DFT results

## NiSi2 in Fm-3m, (111) surface, 12.5 Å film
DFT-PBE results
calculated energy band gap: 0.00 eV